Computed values

Mg2SO in P4/mmm / PBEsol / ρ: 2.917 g cm⁻³ / average nearest-neighbor distance: 2.378 Å / mean bond length at the O site for 6-fold coordination: 2.396 Å / mean bond length at the S site for 6-fold coordination: 2.396 Å